First-principles data

## LiAcPt2In (space group No. 119)
DFT (r2SCAN) results
highest NQR line (In): 10.8 MHz